Simulation summary

InAlO3 (R-3)
functional: SCAN
calculated band gap: 3.24 eV

half-Heusler LiZnAs (F-43m)
functional: PBEsol
highest zone-centre vibration of the computed cell: 372.8 cm⁻¹

ScRhCu2 (No. 123)
functional: LDA
remark: doubtful
mean Fermi velocity: 4.728 10⁵ m/s

WAs2 (P6422)
functional: HSE06
lowest optical phonon at the zone centre (negative if imaginary): -104.4 cm⁻¹

Na2BaPtO4 (No. 119)
functional: PBEsol
formation energy: -1.48 eV/atom

LiAgO2 (Pmna)
functional: r2SCAN
volume: 11.5 Å³/atom

half-Heusler MgAuSn (F-43m)
functional: r2SCAN
remark: without LO-TO splitting
highest zone-center phonon frequency: 209 cm-1

NbMnRu2 (No. 123)
functional: optB88-vdW+SOC
calculated band gap: 0.00 eV

BaPtCd3 (No. 107), lattice fixed to that of BaPtIn3
functional: HSE06
calculated band gap: 0.00 eV

CaLaPd2Sb2 (No. 164), lattice fixed to that of BaLaPd2Sb2
functional: PET-OMat-S (machine-learned potential)
remark: without LO-TO splitting
highest zone-center phonon frequency: 172 cm-1

In3Ga2As4Sb (R3m)
functional: HSE06
remark: doubtful: it includes the strain energy of another functional's geometry
formation energy: -0.31 eV/atom

PtNiSi (No. 156), uniaxially strained by +2.4% along [1-100]
functional: HSE06
volume: 13.3 Å³/atom